{"formula": "θ-CuAl2 (112)[1-10] symmetric tilt grain boundary with Ru replacing Cu", "case": "GB solute coverage = 1.21 atoms nm⁻²", "xc": "r²SCAN", "remark": "not checked against measurements; may include another fault beside the boundary; a lower structure may exist", "segregation energy from the same sort of site in bulk CuAl2 (negative if bound) (most stable site) [eV]": -0.90}